DFT results

With scalar-relativistic CCSD(T), we obtain for an isolated system of one neutral copper atom and one neutral lanthanum atom (lowest electronic state found, relative to the separate atoms) (remark: not checked against measurements) a pair potential V(r) at r = 1 Å of 155.0 eV, a pair potential V(r) at r = 1.1 Å of 95.93 eV and a pair potential V(r) at r = 2.2 Å of -0.911 eV.
With PBE0-D3(BJ)//ωB97X-D3(BJ), we obtain for gaseous Co(MeCp)(CO) (name: carbonyl(methylcyclopentadienyl)cobalt) (remark: not checked against measurements) an EA (adiabatic) of 0.77 eV and a first VDE of the corresponding monoanion of 1.26 eV.
Calculations on Gd-doped polar orthorhombic Hf0.5Zr0.5O2 (Pca2₁) with Gd on 6.25% of cation sites and charge-compensating vacancies on 1.56% of O sites ((001) film at -2% biaxial strain, one quasi-random Hf15Zr15Gd2O63 cell) with LDA (remark: not checked against measurements) yield a cell length a of 5.109 Å, a cell length b of 4.915 Å and a c-axis lattice parameter of 5.120 Å.
Calculations on iron replacing aluminum (Fe(Al)) in α-aluminum oxide [R-3c] (charge +2, 3 unpaired electrons, no free-carrier scattering, 1e20 defects/cm³) with HSE06 (partly with r²SCAN force constants) + T-matrix and Boltzmann transport (remark: the same calculation in r2SCAN missed its lab check on dopants that give free carriers; leaves out scattering by the defect's spin or reorientation) yield a mean phonon-defect scattering rate τ⁻¹ at 2 THz from the mass perturbation VM alone of 0.093 ns⁻¹, a mean phonon-defect scattering rate τ⁻¹ at 3 THz from the mass perturbation VM alone of 0.58 ns⁻¹, a mean phonon-defect scattering rate τ⁻¹ at 4 THz from the mass perturbation VM alone of 2.5 ns⁻¹, a mean phonon-defect scattering rate τ⁻¹ at 6 THz from the mass perturbation VM alone of 43 ns⁻¹, a mean phonon-defect scattering rate τ⁻¹ at 8 THz from the mass perturbation VM alone of 71 ns⁻¹ and a mean phonon-defect scattering rate τ⁻¹ at 12 THz from the mass perturbation VM alone of 32 ns⁻¹.
With optB88-vdW//rev-vdW-DF2, we obtain for the reaction NH3* + Cl* → NH2* + HCl* on Si-terminated HfSi(210) (axes b < c < a) (remark: the same calculation in rev-vdW-DF2 missed its lab check; freeing the products takes more than this barrier; a reactant or product has no intact minimum) an activation barrier from reactants adsorbed at infinite separation of 2.07 eV.
With r²SCAN, we obtain for nitrogen-doped 4H-SiC (P6_3mc) with [N_C] = 3.8×10²⁰ cm⁻³ (0.781% of that sublattice) (periodic array of neutral dopants, site beside 4 Si (hexagonal), at the undoped r2SCAN lattice, site symmetry 3m, no spin-orbit coupling) (remark: not checked against measurements; another form is close in energy, and other methods may prefer it) a scattering potential of the dopant for conduction electrons (product of cell volume and r.m.s. matrix element, wave vector change 1.18 Å⁻¹, 0.00 eV from the band edge) of 34 eV Å³.
With rev-vdW-DF2//r²SCAN+rVV10, we obtain for the reaction WF5* → WF4* + F* (further dissociation; following WF6 → WF5* + F*; the grafted W is bonded to three Ru of the surface) on bare Ru(0001) (1.01 nm² cell) (remark: not checked against measurements) a reaction energy (ΔE_rxn) of -0.23 eV.
With rev-vdW-DF2//r²SCAN+rVV10, we obtain for initially bare Mo(100), after adsorbing 2.5 Cl per nm² (0.79 nm² cell) (remark: r2SCAN+rVV10 missed its lab check on level shifts; r2SCAN+rVV10's magnetism here may be an artefact) a Φ of 4.80 eV and a ΔΦ relative to the unmodified surface of 0.44 eV.
Calculations on the hydrogen interstitial (H(i)) in ferroelectric orthorhombic hafnia (net spin 1 μB at charge 0 and 0 μB at charge -1, in a metastable form at charge 0) with HISS (remark: one charge is never the lowest (negative U); this method missed its lab check) yield a (0/-1) acceptor level above the valence band of 3.15 eV and a (0/-1) acceptor level below the conduction band of 3.82 eV.
Calculations on the reaction NH2* + BuSH → SBu* + NH3 (BuSH = butanethiol) on amorphous Si3N4 with surface densities of 4.3 NH2 and 4.3 NH per nm² (1.16 nm² cell) with r²SCAN+rVV10 (remark: its edge-sharing tetrahedra may be unusually reactive; one patch of a glass that a learned potential made; the slab has a lower form) yield a r(Si–S) for the bond formed, product structure of 2.16 Å.
Calculations on H⁺ fragment ion production via e⁻ + SiH(OH) → Si(OH) + H⁺ + 2e⁻ in the gas phase with PBE0-D3(BJ)//ωB97X-D3(BJ) (remark: not checked against measurements) yield a thermochemical threshold at 0 K of 16.61 eV.
Calculations on ScRhGe [P-62m] (r2SCAN structure) with HSE06 + Boltzmann transport with a constant mean free path (remark: the same calculation in r2SCAN missed its lab check; the mean Hall coefficient's sign depends on the scattering that is assumed; so anisotropic that a polycrystal's value can lie far from the mean) yield an ordinary Hall coefficient for B ∥ a and ωcτ ≪ 1 at 295 K (RH < 0 for electrons) of 10.1 ×10⁻¹⁰ m³/C, a weak-field ordinary Hall constant at 295 K for a c-axis field (positive if hole-like) of 21.2 ×10⁻¹⁰ m³/C and a low-field ordinary Hall constant at 295 K, averaged over field directions (positive if hole-like) of 13.8 ×10⁻¹⁰ m³/C.